DFT results

Formula	Space group	System	Theory	Remark	Result
rhombohedral SnGe3Te4	R3m	Hg_Ge, 1 in 12	DFT (LDA)	doubtful: it includes the strain energy of another functional's geometry	substitution energy 0.19 eV
(110) thortveitite-type scandium digermanate surface	C2/m	15.4 Å film	HSEsol	doubtful: it includes the strain energy of another functional's geometry	specific surface energy 1.04 J/m²
tetragonal Nb2WMo	P4/mmm	Mo_Nb[0], 32-atom cell	DFT-r2SCAN	-	density of states within about 0.4 eV of the Fermi energy 0.622 states/eV per atom
LaHCl2	R3m	-	rVV10	-	stiffness matrix element C33 27.87 GPa; stiffness matrix element C44 8.92 GPa; Poisson's ratio (Voigt–Reuss–Hill average) 0.250